Calculated properties

YRh3Sn2 (P6/mmm) by r²SCAN => bulk modulus 147 GPa
VAgOF4 (P2_1/c) by r²SCAN => net moment 0.00 μB per atom
TiSi2O6 (100) surface (C2/m) by r²SCAN => surface energy 1.05 J/m²
SnZrNa2Te4 (010) surface (P2/c) by r2SCAN+rVV10 => surface energy 0.42 J/m²
Sr2GeO4 (I4/mmm), carriers: electrons by HSE06 => electron mass in HSE06, in the lightest direction 0.38 mₑ, electron mass in HSE06, in the heaviest direction 0.48 mₑ, assured density-of-states mass of the electrons in HSE06 0.40 mₑ, complexity factor of the electrons in HSE06 1, assured complexity factor of the electrons in HSE06 1, least vertical distance from the electrons' band to the next, near its edge, in HSE06 2.19 eV
Ta9RbC9 (P4/mmm) by r²SCAN => energy of formation -0.55 eV per atom
Be7Os5Sm6 (10-10) surface (P6_3/mcm) by r²SCAN => surface energy 1.09 J/m²
MgSc2C (P6_3/mmc) by r²SCAN => energy of formation -0.36 eV per atom
Pt4Si (001) surface (I4_1/amd) by r²SCAN => work function 5.59 eV
Sn2KRbO3 (P2_13) by r2SCAN+rVV10 => theoretical band gap 1.52 eV
Al3S4Cl (C2) by r²SCAN => volume 22.7 Å³ per atom
AuNb2C (R-3m) by r²SCAN => energy of formation -0.45 eV per atom
VO2 (P2_1/c) by HSE06 => theoretical least direct gap 2.17 eV, density 4.19 g/cm³, energy above competing phases 6 meV/atom [measured: density 4.65 g/cm³ (monoclinic, X-ray density)]
TiHf2Sc3C4 (P-3m1) by r²SCAN => net moment 0.00 μB per atom
Sn3MgCa2Te6 (0001) surface (P-3m1) by r2SCAN+rVV10 => surface energy 0.42 J/m²
Bi2O2S (Pnnm), neutral Bi vacancy by r²SCAN => change of the net moment by a vacancy 1 μB